Computed values

Pt3Cs2Te4 (space group Fmmm, orthorhombic) by DFT-PBEsol => average volume per atom 32.9 Å³ per atom
Al2InAs3 (space group Cc, monoclinic), (010) slab, 12.3 Å thick by DFT-PBEsol => CBM depth below vacuum 4.19 eV
ordered MoSSe0.25Te0.75 (space group Cm, monoclinic), Te_{Mo}⁰ defect (next to 4 S and 2 Te), 24-atom supercell, elemental reference states by DFT (LDA) (remark: doubtful: it includes the strain energy of another functional's geometry) => E_f 4.55 eV
Zn2RhIr2Y3Mg (space group Amm2, orthorhombic) by PET-MAD-S 1.6 (machine-learned potential) => lowest ω_opt(Γ) (< 0 if imaginary) 77.36 cm-1
Sn6Ru4Y (space group I-42m, tetragonal), In_{Sn} defect (site 1 of 2), site fraction 1/18 by DFT-HSE06 => energy of substitution 0.97 eV
Al2TiTa (space group P4/mmm, tetragonal) by DFT-PBEsol => density of states within about 0.4 eV of the Fermi energy 0.667 states/eV per atom
Al3RhIr2Zr3 (space group P31m, trigonal), V_{Ir}⁰ defect, 27-atom supercell, elemental reference states by DFT-PBEsol => E_f 2.72 eV
rock-salt InAs (space group Fm-3m), Mn substituting for In, 1 in 16 by rMS-RPBEl (remark: doubtful) => total spin moment per cell 2.343 Bohr magnetons